Within r²SCAN, GaInPd2Ba (space group P4/nmm) is found to have a Fermi-level density of states of 0.55 per eV per atom.
Within r²SCAN+rVV10, RuI2Br (space group Amm2) is found to have a Fermi-level density of states of 0.14 per eV per atom.
Ag3Sc (space group Pmmn) was studied in r²SCAN, where its Fermi-level density of states equals 0.45 per eV per atom.
hexagonal Y3Ge5 (space group P-62c) was studied in r²SCAN, where its Fermi-level density of states equals 0.22 per eV per atom.
Within r²SCAN, Ir4NdB4 (space group P4_2/n) is found to have a Fermi-level density of states of 0.26 per eV per atom.
CuPt8Pd2 (space group C2/m) was studied in r²SCAN, where its Fermi-level density of states equals 1.23 per eV per atom.
Within r²SCAN, Ba3In3Sn (space group C2/m) is found to have a Fermi-level density of states of 0.53 per eV per atom.
In3SnO6 (space group R-3) was studied in r²SCAN, where its Fermi-level density of states equals 0.087 per eV per atom.
Au2NiSc8 (space group C2/m) was studied in r²SCAN, where its Fermi-level density of states equals 0.46 per eV per atom.
Pu3PbK3S8 (space group R-3m) was studied in r²SCAN+rVV10, where its Fermi-level density of states equals 0.78 per eV per atom.
Within r²SCAN, MnWB (space group C2/m) is found to have a Fermi-level density of states of 0.30 per eV per atom.
ordered IrSn0.5Si0.5 (space group Pmmn) was studied in r²SCAN, where its Fermi-level density of states equals 0.25 per eV per atom.
Pt8Co2Mn (space group C2/m) was studied in r²SCAN, where its Fermi-level density of states equals 0.70 per eV per atom.
ZnRuNiHf (space group Pmmm) was studied in r²SCAN, where its Fermi-level density of states equals 0.17 per eV per atom.
ScIr4B4 (space group P42/nmc) was studied in r²SCAN, where its Fermi-level density of states equals 0.42 per eV per atom.
In2NiY5 (space group Pbam) was studied in r²SCAN, where its Fermi-level density of states equals 0.75 per eV per atom.